Simulation summary

Task: estimate the PBE0-D3(BJ)/SMD//B3LYP-D4 result for Si–H bond cleavage in SiF₃-H by F⁻ in aqueous solution (3 additional explicit waters, etchant concentration 1 mol/L, associative mechanism, alternative to the lowest-energy path located) (remark: this method missed its lab check; rough, as a constrained structure stands in for a saddle).
Answer: Gibbs energy barrier at 25 °C (largest rise from the reactants or any minimum reached first) 75.4 kJ/mol

Q: What does PBE0-D3(BJ)/SMD//B3LYP-D4 give for the NH₃-aided aqueous reaction of water with the InAs model cluster In(OH)₂(H₂O)-AsH₂ that breaks the In–As bond (pathway with the entering group first bound to the metal, at 1 M etchant with 3 more explicit waters) (remark: this method missed its lab check; the metal has fewer neighbors than in many solids, so may react far more easily than its film; the metal may hold too few waters; ωB97M-V's barriers on metals are below measured ones)?
A: The Gibbs energy barrier at 25 °C (largest rise from the reactants or any minimum reached first) is 106.5 kJ/mol and the log10 of the Eyring rate per bond in s⁻¹ (25 °C, 1 mol/L of etchant) is -5.9.

Q: What does ωB97M-V/C-PCM//B3LYP-D4 give for the hydrolysis of the Si–O bond of Si(OCH₂CH₃)₃-OCH₂CH₃ in aqueous solution (3 additional explicit water molecules, pure water, associative mechanism) (remark: this method missed its lab check)?
A: The Gibbs energy barrier at 25 °C (largest rise from the reactants or any minimum reached first) is 114.5 kJ/mol and the log10 of the Eyring rate per bond in s⁻¹ (25 °C, in pure water) is -7.3.

Task: estimate the LC-ωPBE-D3(BJ)/SMD//B3LYP-D4 result for the Si–H oxidation reaction of Si(OH)₂F-H with the HO₂⁻ ion in aqueous solution (3 extra explicit H2O, [etchant] = 1 M, multistep oxidation pathway) (remark: this method missed its lab check).
Answer: Gibbs energy barrier at 25 °C (largest rise from the reactants or any minimum reached first) 89.3 kJ/mol and log10 of the Eyring rate per bond in s⁻¹ (25 °C, 1 mol/L of etchant) -2.9

Q: What does ωB97M-V/SMD//B3LYP-D4 give for the aqueous cleavage of the In-O bond of In(OH)2(H2O)-OSn(OH)3 (a cluster model of an oxide of In, Ga, Zn or Sn, such as IGZO or ITO) by oxalic acid (3 further explicit waters, etchant at 1 mol/L, a path on which the metal first binds the new group) (remark: this method missed its lab check; the metal has fewer neighbors than in many solids, so may react far more easily than its film; the metal may hold too few waters; ωB97M-V's barriers on metals are below measured ones; forms with a further bridge, which can be much lower, were left out)?
A: The Gibbs energy barrier at 25 °C (largest rise from the reactants or any minimum reached first) is 55.5 kJ/mol and the log10 of the Eyring rate per bond in s⁻¹ (25 °C, 1 mol/L of etchant) is 3.1.

Task: estimate the LC-ωPBE-D3(BJ)/SMD//B3LYP-D4 result for P-O cleavage in PO(OH)₂-OPO(OH)₂ (cluster model of PSG, etchant: OH⁻, solvent: water) (microsolvated by 3 additional H2O, c(etchant) = 1 mol/L, dissociative path) (remark: this method missed its lab check).
Answer: Gibbs energy barrier at 25 °C (largest rise from the reactants or any minimum reached first) 125.8 kJ/mol and log10 of the Eyring rate per bond in s⁻¹ (25 °C, 1 mol/L of etchant) -9.3

Task: estimate the ωB97M-V/SMD//B3LYP-D4 result for the reaction of NH₃ with Si(OH)₂F–OSiH₃ (model compound for SiO₂) that cleaves the Si–O linkage in aqueous solution (3 additional explicit waters, etchant concentration 1 mol/L, associative mechanism, alternative to the lowest-energy path located) (remark: this method missed its lab check).
Answer: Gibbs energy barrier at 25 °C (largest rise from the reactants or any minimum reached first) 104.9 kJ/mol

Task: estimate the ωB97M-V/C-PCM//B3LYP-D4 result for Si–Si bond breaking by HF attack on SiF₃-SiH₃ in water (cluster model for Si) (plus 3 explicit H2O, etchant conc. 1 M, proceeding associatively) (remark: this method missed its lab check; a lower path may exist).
Answer: Gibbs energy barrier at 25 °C (largest rise from the reactants or any minimum reached first) 114.2 kJ/mol and log10 of the Eyring rate per bond in s⁻¹ (25 °C, 1 mol/L of etchant) -7.2

Task: estimate the ωB97M-V/SMD//B3LYP-D4 result for the aqueous reaction in which H₃PO₄ breaks the Ge-Ge bond of the Ge model cluster GeH₂(GeH₃)-GeH₃ (microsolvated by 3 additional H2O, c(etchant) = 1 mol/L, direct path without an adduct) (remark: this method missed its lab check; ωB97M-V's barriers for Ge and SiGe are far above those from measured etch rates).
Answer: Gibbs energy barrier at 25 °C (largest rise from the reactants or any minimum reached first) 169.1 kJ/mol, log10 of the Eyring rate per bond in s⁻¹ (25 °C, 1 mol/L of etchant) -16.8 and log10 of the second-order Eyring rate constant per bond in L mol⁻¹ s⁻¹ (25 °C, dilute limit) -16.8

Q: What does PBE0-D3(BJ)/SMD//B3LYP-D4 give for the reaction of H₃PO₄ with WO₂(OH)–OWO₂OH (model compound for WO₃) that cleaves the W–O linkage in aqueous solution (pathway other than the lowest located, new ligand first coordinates at the metal center, 3 additional waters treated explicitly, 1 molar etchant) (remark: this method missed its lab check; the metal has fewer neighbors than in many solids, so may react far more easily than its film; the metal may hold too few waters; ωB97M-V's barriers on metals are below measured ones; forms with a further bridge, which can be much lower, were left out)?
A: The Gibbs energy barrier at 25 °C (largest rise from the reactants or any minimum reached first) is 30.8 kJ/mol.

Task: estimate the DLPNO-CCSD(T)/CBS//B3LYP-D4 plus ωB97M-V/SMD solvation result for the aqueous cleavage of the Si-C bond of Si(OH)F2-CH3 (a cluster model of a low-k organosilicate) by F⁻ (3 further explicit waters, etchant at 1 mol/L, associative path) (remark: this method missed its lab check).
Answer: Gibbs energy barrier at 25 °C (largest rise from the reactants or any minimum reached first) 161.5 kJ/mol and log10 of the Eyring rate per bond in s⁻¹ (25 °C, 1 mol/L of etchant) -15.5

Q: What does r²SCAN-D4/SMD//B3LYP-D4 give for the cleavage of the Si–N bond in the silicon nitride model cluster Si(NHSiH₃)₂(OH)-NHSiH₃ by aqueous OH⁻ in the presence of N(CH₃)₄⁺ (3 extra explicit H2O, [preassociated etchant] = 1 M, associative alternative to the lowest-energy path found) (remark: this method missed its lab check; ωB97M-V's Si-N barriers are far below those from measured etch rates)?
A: The Gibbs energy barrier at 25 °C (largest rise from the reactants or any minimum reached first) is 57.7 kJ/mol.